{"formula": "IrSn4", "sg": "Ccce", "case": "-2% uniaxial strain along [001]", "xc": "r2SCAN", "largest Ir–ligand distance in the first coordination shell [angstrom]": 2.766, "mean transverse strain ε_trans [%]": 0.579}
{"formula": "orthorhombic Ga4PtIrSr2", "sg": "Amm2, #38", "case": "+0.75% biaxial strain in the (001) plane", "xc": "r2SCAN", "largest Ir–ligand distance in the first coordination shell [angstrom]": 2.570, "strain perpendicular to the (001) plane [%]": -0.625}
{"formula": "orthorhombic Ir5Ni", "sg": "Cmmm, #65", "case": "-1% biaxial strain in the (001) plane", "xc": "r2SCAN", "largest Ir–ligand distance in the first coordination shell [angstrom]": 2.706, "strain perpendicular to the (001) plane [%]": 0.971}
{"formula": "MnP-type IrSi", "case": "+1.5% uniaxial strain along [010]", "xc": "r2SCAN", "largest Ir–ligand distance in the first coordination shell [angstrom]": 2.564, "mean transverse strain ε_trans [%]": -0.480}
{"formula": "orthorhombic IrMnZr", "sg": "Imma, #74", "case": "+0.75% biaxial strain in the (001) plane", "xc": "PBEsol", "largest Ir–ligand distance in the first coordination shell [angstrom]": 3.012, "strain perpendicular to the (001) plane [%]": -0.662}
{"formula": "orthorhombic Ir3RuO8", "sg": "Immm, #71", "case": "-1% biaxial strain in the (100) plane", "xc": "r2SCAN", "largest Ir–ligand distance in the first coordination shell [angstrom]": 1.999, "strain perpendicular to the (100) plane [%]": 0.649}
{"formula": "orthorhombic IrCo5Ti6", "sg": "Immm, #71", "case": "+2% uniaxial strain along [010]", "xc": "PBEsol", "largest Ir–ligand distance in the first coordination shell [angstrom]": 3.027, "mean transverse strain ε_trans [%]": -0.818}